First-principles data

PBEsol run on hexagonal CHfTaW [P-6m2, no. 187] finished: E_form = -0.2 eV/atom
PBEsol run on tetragonal O₉Pb₃SnTi₂ [P4/mmm, no. 123] finished: E_form = -2.0 eV/atom
PBEsol run on trigonal Ge₂Te₅V₂ [P-3m1, no. 164], ordered P-3m1 structure with 0% unlike-atom pairs (remark: doubtful: it includes the strain energy of another functional's geometry) finished: E_form = 0.0 eV/atom
r2SCAN run on tetragonal Cd₄S₂SeTe [P-4m2, no. 115] (remark: doubtful: it includes the strain energy of another functional's geometry) finished: E_form = -0.7 eV/atom
PW91 run on orthorhombic InN₄Sc₂Y [Pmm2, no. 25] finished: E_form = -1.3 eV/atom
SevenNet-l3i5 (machine-learned potential) run on tetragonal Nb₂S₅ [I4/mmm, no. 139] finished: E_form = -0.5 eV/atom
PBEsol run on orthorhombic B₄Hf₃Ti [Cmmm, no. 65] finished: E_form = -0.4 eV/atom
PBEsol run on monoclinic Ge₆Nb₅Ta₅ [Cm, no. 8] finished: E_form = -0.5 eV/atom
LDA run on Hf2ZrTiN4 [Cmmm] (remark: doubtful: it includes the strain energy of another functional's geometry) finished: E_form = -2.4 eV/atom
LDA run on rhombohedral SbScSe₂Te [R3m, no. 160] (remark: doubtful: it includes the strain energy of another functional's geometry) finished: E_form = -0.8 eV/atom
PBE run on tetragonal CrN₂Zr [P4/mmm, no. 123] finished: E_form = -1.0 eV/atom
r2SCAN+D3(BJ) run on monoclinic Hg₃S₂Te [C2, no. 5], ordered P1 structure with 13% unlike-atom pairs (remark: doubtful: it includes the strain energy of another functional's geometry) finished: E_form = -0.2 eV/atom
PBEsol run on orthorhombic H₄Pb [Cmcm, no. 63] finished: E_form = 0.2 eV/atom
SevenNet-l3i5+D3(BJ) (machine-learned potential) run on Sc2GaAlO6 [Cm] finished: E_form = -3.0 eV/atom
vdW-DF-C09 run on cubic AlCoMnSi [F-43m, no. 216] finished: E_form = -0.5 eV/atom
PBE run on hexagonal AlCMoTi [P-6m2, no. 187] (remark: doubtful: it includes the strain energy of another functional's geometry) finished: E_form = -0.5 eV/atom